According to r2SCAN+rVV10 with HSE06 band edges, t-HfO₂(101) on orthorhombic BaPdS₂(110) has a valence band step from BaPdS₂ to HfO₂ of -2.90 eV and a conduction band step from BaPdS₂ to HfO₂ of 2.20 eV.
According to r2SCAN+rVV10 with HSE06 band edges, tetragonal SrMoO₄(001) on trigonal Si₃N₄(101̄0) has a valence band step from Si₃N₄ to SrMoO₄ of -2.97 eV and a conduction band step from Si₃N₄ to SrMoO₄ of -3.93 eV.